Computed values

[DFT (r2SCAN)] zinc-blende InP (F-43m), Mg on In's site next to P on In's site, charge -1, C1 symmetry (remark: further local modes may be missing): interatomic distance d_P–P from the defect P, averaged over 3 adjacent P atoms (single-k-point calculation, 64-site supercell) = 2.256 Å, mean Mg–P distance over 3 neighbors of the defect Mg atom in a 64-site cell with one k-point = 2.527 Å, total spin magnetic moment = 0 μB
[PW6B95-D3(BJ)//ωB97X-D3(BJ)] gas-phase protolysis PtH(MeCp)(CH3)2 + H2 → PtH2(MeCp)(CH3) + CH4 (remark: the same calculation in ωB97M-V missed its lab check on activation energies; part of the path wasn't followed, so the barrier may be higher): ΔH‡(298 K) relative to separated reactants on the singlet surface = 187.2 kJ/mol
[hybrid DFT (HSE06)] rutile stannic oxide (P42/mnm), Ag substituting for Sn, charge 0, spin 1/2, about C2h symmetry, nucleus: Sn with 6 O at 2.06 to 2.07 Å, 5.73 Å from the atom with the most spin, mean of 4 alike (remark: the isotropic part lacks core polarization): Fermi contact term of the ¹¹⁹Sn hyperfine interaction = 9.76 MHz, anisotropic ¹¹⁹Sn hyperfine coupling constant b (A∥ = a + 2b) = -0.14 MHz
[DFT (r2SCAN)] In-Ga-O in the amorphous phase (In:Ga at. ratio 2:1), O atom (bonded to 2 In and 2 Ga; to 1 In and 2 Ga without the defect; 3.10 Å from the defect) at interstitial H (charge -1; as a hydroxyl; nearest metals In at 2.1 Å, In at 2.4 Å, In at 2.4 Å, In at 2.7 Å and In at 2.8 Å) (remark: not checked against measurements; a learned potential made the glass; the structure isn't a minimum in HSE06; it may ionize in a larger cell; metals trap two of the electrons, and in HSE06 such forms are almost never as stable as charge +1; without the cell's charged background, about 0.2 eV higher per unit of positive charge; with the core hole its sign may differ): ΔEB(O 1s, initial state) with respect to the pristine-film O average = -0.10 eV, initial-state ΔBE(O 1s) vs. the same atom without the defect = -0.02 eV
[binary-encounter-Bethe (BEB) theory on G0W0 levels//ωB97X-D3(BJ)] gaseous YBr2(NH2), name: amidodibromoyttrium (remark: not checked against measurements): total electron-impact ionization cross section Q_ion(12 eV) = 1.22 Å², total electron-impact ionization cross section Q_ion(15 eV) = 4.21 Å², total electron-impact ionization cross section Q_ion(20 eV) = 8.21 Å², total electron-impact ionization cross section Q_ion(30 eV) = 12.8 Å², total electron-impact ionization cross section Q_ion(50 eV) = 15.9 Å², total electron-impact ionization cross section Q_ion(70 eV) = 16.2 Å²
[r2SCAN molecular dynamics] initially clean asymmetric-dimer Ge(100)-p(2×2) with Cl added to a coverage of 12.5 × 10¹⁴ atoms/cm², recoil ejection of Cl from the surface, single recoil event of 4.793 eV, outermost Cl knocked outward at 0° to the surface normal, 1 Cl-Ge bond to the substrate, 1.28 nm² supercell at 0 K: change in potential energy ΔU at t = 10.25 fs = 0.64 eV, change in potential energy ΔU at t = 22.34 fs = 1.64 eV, change in potential energy ΔU at t = 36.59 fs = 2.43 eV, change in potential energy ΔU at t = 53.71 fs = 2.99 eV, change in potential energy ΔU at t = 73.73 fs = 3.37 eV, change in potential energy ΔU at t = 100.05 fs = 3.62 eV
[ωB97M-V//ωB97X-D3(BJ)] gaseous MgCl(NiPr2), name: chloro(diisopropylamido)magnesium: E(cation//cation) − E(cation//neutral) = -0.24 eV
[CCSD(T)//ωB97X-D3(BJ)] the gas-phase dissociative electron attachment e⁻ + Mo(allyl)(CO)2 → Mo(CO)2 + allyl⁻ (remark: not checked against measurements; some of this molecule's thresholds have a large triples correction; a ground state's spin is unsure): thermochemical threshold at 0 K = 2.61 eV